Simulation summary

Within r²SCAN+U, FeAlF5 in Cmcm (temperature: 300) (remark: without scattering by spins) is found to have a largest principal value of the r2SCAN+U BTE lattice thermal conductivity tensor at 300 K of 4.70 W/m·K, an average κL at 300 K without isotope scattering (r2SCAN+U, phonon BTE) of 3.33 W/m·K, a r2SCAN+U phonon thermal conductivity in the a direction at 300 K from Boltzmann transport theory of 4.70 W/m·K, a κ_lat,b (300 K, BTE, r²SCAN+U) of 2.92 W/m·K and a c-axis lattice thermal conductivity at 300 K from the Boltzmann transport equation with r2SCAN+U of 2.36 W/m·K.
NaCuO2 in Pnnm (temperature: 300) was studied in r²SCAN+U, where its largest principal value of the r2SCAN+U BTE lattice thermal conductivity tensor at 300 K equals 35.79 W/m·K, its average κL at 300 K without isotope scattering (r2SCAN+U, phonon BTE) equals 15.55 W/m·K, its r2SCAN+U BTE 4ph share of heat-carrying phonon scattering at T = 300 K equals 12.8 %, its mean free path at which the normalized cumulative κph reaches 0.5 at 300 K in r²SCAN+U BTE calculations equals 18.4 nm, its r2SCAN+U phonon thermal conductivity in the a direction at 300 K from Boltzmann transport theory equals 4.83 W/m·K and its κ_lat,b (300 K, BTE, r²SCAN+U) equals 5.67 W/m·K.
As measured, CuO (C2/c) has a thermal conductivity of 17.7 W/(m K) (ceramic, 311 K, bulk density 6.76 g/cm3) and a thermal conductivity of 13.5 W/(m K) (298 K). Within r²SCAN+U, CuO in P42/m, No. 84 (temperature: 300, grain: 50) (remark: without scattering by spins) is found to have a largest principal value of the r2SCAN+U BTE lattice thermal conductivity tensor at 300 K of 25.02 W/m·K, an average κL at 300 K without isotope scattering (r2SCAN+U, phonon BTE) of 25.08 W/m·K, a r2SCAN+U phonon thermal conductivity in the a direction at 300 K from Boltzmann transport theory of 25.02 W/m·K, a κ_lat,b (300 K, BTE, r²SCAN+U) of 25.02 W/m·K and a c-axis lattice thermal conductivity at 300 K from the Boltzmann transport equation with r2SCAN+U of 23.38 W/m·K.
Within r²SCAN+U, V2WO8 in P21/c, No. 14 (temperature: 300) is found to have a largest principal value of the r2SCAN+U BTE lattice thermal conductivity tensor at 300 K of 2.45 W/m·K, an average κL at 300 K without isotope scattering (r2SCAN+U, phonon BTE) of 2.11 W/m·K, a r2SCAN+U BTE 4ph share of heat-carrying phonon scattering at T = 300 K of 12.7 %, a mean free path at which the normalized cumulative κph reaches 0.5 at 300 K in r²SCAN+U BTE calculations of 10.9 nm, a r2SCAN+U phonon thermal conductivity in the a direction at 300 K from Boltzmann transport theory of 2.14 W/m·K and a κ_lat,b (300 K, BTE, r²SCAN+U) of 2.34 W/m·K.
Within r²SCAN+U, Mg3VO4 in I4/mmm, No. 139 (temperature: 300) (remark: without scattering by spins) is found to have a largest principal value of the r2SCAN+U BTE lattice thermal conductivity tensor at 300 K of 41.66 W/m·K, an average κL at 300 K without isotope scattering (r2SCAN+U, phonon BTE) of 42.24 W/m·K, a r2SCAN+U phonon thermal conductivity in the a direction at 300 K from Boltzmann transport theory of 41.66 W/m·K, a κ_lat,b (300 K, BTE, r²SCAN+U) of 41.66 W/m·K and a c-axis lattice thermal conductivity at 300 K from the Boltzmann transport equation with r2SCAN+U of 37.69 W/m·K.
Within r²SCAN+U, AgPb2Zn2GaW2O12 in I41/acd, No. 142 (temperature: 300) is found to have a largest principal value of the r2SCAN+U BTE lattice thermal conductivity tensor at 300 K of 1.16 W/m·K, an average κL at 300 K without isotope scattering (r2SCAN+U, phonon BTE) of 1.15 W/m·K, a r2SCAN+U BTE 4ph share of heat-carrying phonon scattering at T = 300 K of 20.6 %, a mean free path at which the normalized cumulative κph reaches 0.5 at 300 K in r²SCAN+U BTE calculations of 4.5 nm, a r2SCAN+U phonon thermal conductivity in the a direction at 300 K from Boltzmann transport theory of 1.16 W/m·K and a κ_lat,b (300 K, BTE, r²SCAN+U) of 1.16 W/m·K.
RaNiO3 in P63/mmc, No. 194 (temperature: 300) was studied in r²SCAN+U, where its largest principal value of the r2SCAN+U BTE lattice thermal conductivity tensor at 300 K equals 57.17 W/m·K, its average κL at 300 K without isotope scattering (r2SCAN+U, phonon BTE) equals 22.90 W/m·K, its r2SCAN+U BTE 4ph share of heat-carrying phonon scattering at T = 300 K equals 13.3 %, its mean free path at which the normalized cumulative κph reaches 0.5 at 300 K in r²SCAN+U BTE calculations equals 40.1 nm, its r2SCAN+U phonon thermal conductivity in the a direction at 300 K from Boltzmann transport theory equals 3.46 W/m·K and its κ_lat,b (300 K, BTE, r²SCAN+U) equals 3.46 W/m·K.
ScMo(BO3)2 in R-3, No. 148 (temperature: 300) was studied in r²SCAN+U (remark: without scattering by spins), where its largest principal value of the r2SCAN+U BTE lattice thermal conductivity tensor at 300 K equals 24.62 W/m·K, its average κL at 300 K without isotope scattering (r2SCAN+U, phonon BTE) equals 23.69 W/m·K, its r2SCAN+U phonon thermal conductivity in the a direction at 300 K from Boltzmann transport theory equals 24.62 W/m·K, its κ_lat,b (300 K, BTE, r²SCAN+U) equals 24.62 W/m·K and its c-axis lattice thermal conductivity at 300 K from the Boltzmann transport equation with r2SCAN+U equals 19.07 W/m·K.
CsTlNi2Cr3O12 in P213, No. 198 (temperature: 300) was studied in r²SCAN+U (remark: without scattering by spins), where its largest principal value of the r2SCAN+U BTE lattice thermal conductivity tensor at 300 K equals 0.65 W/m·K, its average κL at 300 K without isotope scattering (r2SCAN+U, phonon BTE) equals 0.65 W/m·K, its r2SCAN+U phonon thermal conductivity in the a direction at 300 K from Boltzmann transport theory equals 0.65 W/m·K, its κ_lat,b (300 K, BTE, r²SCAN+U) equals 0.65 W/m·K and its c-axis lattice thermal conductivity at 300 K from the Boltzmann transport equation with r2SCAN+U equals 0.65 W/m·K.
Within r²SCAN+U, MnZr(BO3)2 in R-3, No. 148 (temperature: 300) (remark: without scattering by spins) is found to have a largest principal value of the r2SCAN+U BTE lattice thermal conductivity tensor at 300 K of 7.32 W/m·K, an average κL at 300 K without isotope scattering (r2SCAN+U, phonon BTE) of 6.88 W/m·K, a r2SCAN+U phonon thermal conductivity in the a direction at 300 K from Boltzmann transport theory of 7.32 W/m·K, a κ_lat,b (300 K, BTE, r²SCAN+U) of 7.32 W/m·K and a c-axis lattice thermal conductivity at 300 K from the Boltzmann transport equation with r2SCAN+U of 5.56 W/m·K.
Within r²SCAN+U, CsCu3O2 in P-3m1, No. 164 (temperature: 300) is found to have a largest principal value of the r2SCAN+U BTE lattice thermal conductivity tensor at 300 K of 1.60 W/m·K, an average κL at 300 K without isotope scattering (r2SCAN+U, phonon BTE) of 1.24 W/m·K, a r2SCAN+U BTE 4ph share of heat-carrying phonon scattering at T = 300 K of 20.5 %, a mean free path at which the normalized cumulative κph reaches 0.5 at 300 K in r²SCAN+U BTE calculations of 3.1 nm, a r2SCAN+U phonon thermal conductivity in the a direction at 300 K from Boltzmann transport theory of 1.60 W/m·K and a κ_lat,b (300 K, BTE, r²SCAN+U) of 1.60 W/m·K.
Within r²SCAN+U, Cu4NiRh2SnO8 in P2/m, No. 10 (temperature: 300) (remark: without scattering by spins) is found to have a largest principal value of the r2SCAN+U BTE lattice thermal conductivity tensor at 300 K of 33.51 W/m·K, an average κL at 300 K without isotope scattering (r2SCAN+U, phonon BTE) of 31.91 W/m·K, a r2SCAN+U phonon thermal conductivity in the a direction at 300 K from Boltzmann transport theory of 27.17 W/m·K, a κ_lat,b (300 K, BTE, r²SCAN+U) of 32.38 W/m·K and a c-axis lattice thermal conductivity at 300 K from the Boltzmann transport equation with r2SCAN+U of 33.45 W/m·K.